Computed values

HSE06 hybrid DFT gives Ag2 Ba1 Hf1 Se4 [I222] a calculated minimum direct energy gap of 2.030 eV.

HSE06+D3(BJ) gives C2 F2 O4 Xe1 [C2/m] (at 6 GPa) a calculated minimum direct energy gap of 4.483 eV.